Crystal & Symmetry & System & Theory & Remark & Result \\
\hline
Fe2MnF8(101) surface & No. 121 & 4.3 Å slab & DFT-PBEsol & not the ground state & density of states within about 0.2 eV of the Fermi energy 0.542 states/eV per atom; spin polarization ratio near the Fermi energy -24.59 %; largest local magnetic moment (spin contribution) 3.592 μ_B \\
Ni5Mo(100) surface & No. 65 & 5.3 Å slab & DFT-HSE06 & - & density of states within about 0.2 eV of the Fermi energy 0.564 states/eV per atom \\
Mg2YPd & Cmcm & (001) surface, 16.5 Å film & DFT-PBEsol & - & density of states within about 0.2 eV of the Fermi energy 0.506 states/eV per atom \\
Sc6In2O & Fm-3m & (111) surface, 5.1 Å film & DFT-HSE06 & - & density of states within about 0.2 eV of the Fermi energy 0.989 states/eV per atom \\
AuIr2Si2(101) surface & No. 139 & 3.5 Å slab & r2SCAN+SOC & doubtful & density of states within about 0.2 eV of the Fermi energy 0.320 states/eV per atom \\
Ni6SnTeSe & I4mm & - & DFT-HSE06 & - & density of states within about 0.2 eV of the Fermi energy 0.430 states/eV per atom \\
Hf3SiN & No. 63 & - & r2SCAN+SOC & - & density of states within about 0.2 eV of the Fermi energy 0.366 states/eV per atom \\
CaMg5La4 & P4/mmm & - & DFT-r2SCAN & - & density of states within about 0.2 eV of the Fermi energy 0.941 states/eV per atom \\
Pt2Nb(110) surface & No. 139 & 9.6 Å slab & DFT-PBEsol & - & density of states within about 0.2 eV of the Fermi energy 0.613 states/eV per atom \\
WMo & - & (111) film, about 7 Å thick, with Nb for the outermost W & HISS & - & density of states within about 0.2 eV of the Fermi energy 0.341 states/eV per atom \\
AlPt5 & No. 12 & - & DFT-PBEsol & - & density of states within about 0.2 eV of the Fermi energy 0.810 states/eV per atom; Voigt–Reuss–Hill shear modulus 76.84 GPa; Young's modulus (Voigt–Reuss–Hill average) 209.7 GPa; ν_VRH 0.364; polycrystalline P-wave velocity 4.381 km/s; transverse wave speed c_T in a polycrystalline solid 2.023 km/s \\
LaMg8 & No. 139 & - & DFT-HSE06 & - & density of states within about 0.2 eV of the Fermi energy 0.329 states/eV per atom \\
Pt2YLa & No. 38 & - & MS-B86bl & - & density of states within about 0.2 eV of the Fermi energy 0.661 states/eV per atom; avg. Fermi velocity v_F 4.831 10⁵ m/s \\
Au2Pd2Mo(10-10) surface & No. 164 & 9.7 Å slab & DFT-r2SCAN & - & density of states within about 0.2 eV of the Fermi energy 0.621 states/eV per atom \\
Au2RuY3(110) surface & No. 123 & 9.8 Å slab & vdW-DF2 & - & density of states within about 0.2 eV of the Fermi energy 0.830 states/eV per atom \\
Al2Cu3Au2 & No. 12 & - & r2SCAN+SOC & - & density of states within about 0.2 eV of the Fermi energy 0.256 states/eV per atom \\